First-principles data

Formula, Space group, Case, Theory, Result
Hg2SeTe, R3m, "neutral Se vacancy, 28-atom cell, from the pure elements", PBE+D3, formation energy 1.04 eV
Y2Sc2AlPN4, Imm2, "(010) surface, 6.8 Å film", PET-OMat-S (machine-learned potential), surface energy 1.04 J/m2